Computed values

[r2SCAN with semicore states] a-In–Ga–Zn–O with cation ratio In:Ga:Zn = 2:2:1, In atom (bonded to 5 O at 2.08 to 2.18 Å), melt-quench model no. 4, without defects (remark: such values missed their lab check, which had only other elements; a learned potential made the glass): QCC C_Q for In-115 = 250 MHz
[RPBE ΔSCF on r2SCAN+rVV10 geometries] Ru(0001) surface with a 1/4 ML p(2×2) oxygen adlayer in hcp hollow sites, Si atom (bonded to 3 Cl and Si, and to O and Ru of the surface) of intact adsorbed Si2Cl6, adsorbed at a surface density of 0.99 × 10¹⁴ per cm² (remark: not checked against measurements; at best metastable, as a reacted form is lower): EB(Si 2p3/2) + Φ(adsorbate-free surface) − EB(Si 2p3/2, Si bonded to 3 Cl and Si in Si2Cl6 gas) = -2.60 eV
[ωB97M-V/SMD//B3LYP-D4 with 12 explicit outer waters plus a DLPNO-CCSD(T) correction found without them] the aqueous equilibrium [SnCl4(H2O)2] + Cl⁻ ⇌ [SnCl5(H2O)]⁻ + H2O (remark: the same calculation in ωB97M-V/SMD missed its lab check; the method's mean absolute error on like measurements is 2.3 log units): common logarithm of the equilibrium binding constant at 25 °C = -2.7
[r²SCAN] c-elemental silicon, tin–vacancy pair, most favourable atomic arrangement for each defect charge (remark: the spin is unsure): (+/0) level relative to the valence band maximum = 0.06 eV, d(ET − EV)/dp, +1/0 level = -5 meV/GPa, shift per unit pressure of the (+1/0) trap depth measured from the conduction band edge, EC − ET = -13 meV/GPa
[transition-state theory on optB88-vdW//r2SCAN+rVV10] p(2×2) asymmetric-dimer structure of clean Ge(100), reaction GeCl4 → GeCl3* + Cl*, 1.28 nm² periodic slab, gas held at 10 Pa (remark: r2SCAN+rVV10 missed its lab check on sticking probabilities; a lower path may exist): Ea(from adsorbed state, 250 °C) in the Arrhenius rate law = 0.23 eV, log10[k(250 °C)/s⁻¹] for the adsorbed precursor state reacting = 10.0, log10 of the back-reaction rate constant in s⁻¹ at 250 °C = -8.5, log10 of the reaction probability per impingement at T = 250 °C = -1.4
[r2SCAN-D4//ωB97X-D3(BJ)] reaction C6F12O(g) → CF3CF2C(O)C(CF3)2(g) + F(g), parent molecule: perfluoro(2-methyl-3-pentanone) (remark: not checked against measurements): dissociation energy at 0 K = 4.21 eV
[HSE06-D3(BJ)//r2SCAN+rVV10] Si0.5Ge0.5(100)-(2×1), with one H on each dimer atom, etch step (*Ge)(*GeH)(*Si)SiH + HCl(g) → (*Ge)(*Si)SiHCl + *GeH2 (HCl breaking the Si-Ge dimer bond), Si site, starting bonds (Å): H 1.49, Si 2.36, Ge 2.40, Ge 2.45, cell 1.22 nm² (remark: not checked against measurements; one random arrangement of the alloy): pre-reaction adsorption energy, negative for a bound state = -0.20 eV, energy of reaction, separated reactants to product = -0.89 eV
[LAK ΔSCF on r2SCAN geometries] amorphous Ga-Zn oxide (Ga:Zn = 5:1), O atom (neighbours Ga at 1.85 Å (which has 4 O), Ga at 1.87 Å (4 O), Ga at 2.03 Å (4 O); 2.97 Å from the defect) at an O vacancy (charge +2; the missing O was bonded to 3 Ga and 1 Zn; nearest metals Ga at 1.9 Å, Zn at 2.4 Å, Ga at 2.4 Å, Ga at 2.5 Å and Ga at 3.2 Å) (remark: not checked against measurements; a learned potential made the glass; without the cell's charged background, about 0.2 eV higher per unit of positive charge): ΔEB(O 1s) with respect to the pristine-film O average = 0.61 eV